First-principles data

Task: estimate the r2SCAN on HSE06 geometries result for Rh replacing Si in 4H-SiC (4H polytype, charge -1, spin 1, on the hexagonal site of Si, about Cs symmetry, nucleus: Si with 4 C at 1.85 to 1.89 Å, 3.08 Å from the atom with the most spin, mean of 2 alike) (remark: the ground state is unsure; the isotropic part lacks core polarization).
Answer: ²⁹Si isotropic hyperfine coupling constant -9.10 MHz and silicon-29 dipolar hyperfine coupling constant (A∥ − A_iso)/2 -0.46 MHz

Q: What does DD-PBE0 on HSE06 geometries give for Cr at an interstitial site paired with an Au substitutional in diamond cubic Si (charge +1, spin 1, about C3v symmetry, nucleus: Si with 4 Si at 2.34 to 2.35 Å, 4.82 Å from the atom with the most spin, mean of 3 alike) (remark: may be spin-contaminated; the isotropic part lacks core polarization)?
A: The ²⁹Si isotropic hyperfine coupling constant is -9.70 MHz and the silicon-29 dipolar hyperfine coupling constant (A∥ − A_iso)/2 is 0.70 MHz.